Computed values

The reaction Mo(CO)6 → Mo(CO)5* + CO* at a full inhibitor layer of 3-hexyne (bound by hexyne → C6H9* + ½ H2; 2.8 per nm²) on pristine (100) surface of TiN (1.78 nm² periodic slab model) was studied in rev-vdW-DF2//r2SCAN+rVV10 (remark: not checked against measurements; from a constrained structure, not a true saddle; its electronic state is in doubt), where its ETS − EIS, with the adsorbed state as initial state (IS) equals 1.34 eV.
The reaction MoO2Cl2 → MoO2Cl* + Cl* at a full inhibitor layer of butanethiol (bound by BuSH + OH* → C4H9S* + H2O; 3.8 per nm²) on hydroxylated monoclinic HfO2(-111), with 2.3 terminal OH and 2.3 bridging OH per nm² (1.31 nm² cell, gas at 10 Pa) was studied in transition-state theory on r2SCAN+rVV10 (remark: not checked against measurements; from a constrained structure, not a true saddle; the top may be a constrained point on the way into the layer; the top of the way in, as none of the reaction's own was located; with estimated vibrations), where its log10 of the forward prefactor in s⁻¹ at 400 °C, with the adsorbed state as the initial state equals 12.8 and its decadic logarithm of the rate coefficient in s⁻¹ for reaction out of the adsorbed state at 400 °C equals 6.2.
The reaction C6H15Si* + H2 → C6H16Si + H* at a full inhibitor layer of butyl(dimethylamino)dimethylsilane (bound by SiMe2(nBu)(NMe2) + H* → SiC6H15* + C2H7N; 2.1 per nm²) on a-SiO₂ (4.1 OH/nm²) (1.45 nm² periodic slab model) was studied in r2SCAN+rVV10 (remark: this method missed its lab check on layers' densities and losses; one patch of a glass that a learned potential made; the slab has a lower form), where its ETS − EIS, with the adsorbed state as initial state (IS) equals 2.53 eV, its apparent barrier (transition state vs. separated reactants) equals 2.49 eV, its reaction energy before product desorption, relative to the separated reactants equals 1.21 eV, its reaction energy from the separated reactants to the separated products equals 1.74 eV and its desorption energy of the gaseous by-product equals 0.53 eV.
Within transition-state theory on rev-vdW-DF2//r2SCAN+rVV10, the reaction [C4H9S]* + Hf(MeCp)2Me(OMe) → Me* + [C4H9S]Hf(MeCp)2(OMe) (Hf(MeCp)2Me(OMe) = methoxo(methyl)bis(methylcyclopentadienyl)hafnium) at a full inhibitor layer of butanethiol (bound by BuSH → C4H9S* + ½ H2; 6.1 per nm²) on clean tungsten (110) surface (10 Pa gas pressure, 1.48 nm² cell) (remark: not checked against measurements; an inhibitor lifts off the surface, over an unknown barrier; from a constrained structure, not a true saddle; the final products' energy is unknown; with estimated vibrations) is found to have a log10 of the site-normalised net rate (s⁻¹) at 150 °C, parallel reactions not considered of -105.4, a log10 of the site-normalised net rate (s⁻¹) at 250 °C, parallel reactions not considered of -86.3 and a log10 of the site-normalised net rate (s⁻¹) at 350 °C, parallel reactions not considered of -73.2.